Calculated properties

indium gallium zinc oxide [P2/m, monoclinic], Mg_Zn–O_i center, Ga and Zn ordered in rows, charge +1, spin 1/2, about Cs symmetry, nucleus: Ga with 5 O at 1.86 to 2.21 Å, 3.57 Å from the atom with the most spin, mean of 2 alike / r2SCAN on HSE06 geometries / quadrupole coupling eQVzz/h of ⁶⁹Ga 15.2 MHz / net spin on the atom (in its Voronoi cell) -0.001 electrons
gallium(III) nitride, Sn_Ga–V_Ga center, charge -1, spin 1/2, about C1 symmetry, nucleus: Ga with 4 N at 1.92 to 1.95 Å, 1.93 Å from the atom with the most spin / HSE06 / quadrupole coupling eQVzz/h of ⁶⁹Ga -14.2 MHz / field-gradient asymmetry η 0.61 / net spin on the atom (in its Voronoi cell) -0.003 electrons / net s spin on the atom (in its PAW sphere) -0.005 electrons / net p spin on the atom (in its PAW sphere) -0.011 electrons / net d spin on the atom (in its PAW sphere) 0.011 electrons
β-gallia, Mg_Ga–V_O center, charge 0, spin 1/2, on the O site with 3 Ga at a mean 1.91 Å and the Ga site with 6 O at a mean 2.00 Å, about C1 symmetry, nucleus: Ga with 3 O at 1.84 to 1.87 Å, with the most spin / DD-PBE0 on HSE06 geometries (remark: this charge is never the stable one) / quadrupole coupling eQVzz/h of ⁶⁹Ga 18.4 MHz / net spin on the atom (in its Voronoi cell) 0.485 electrons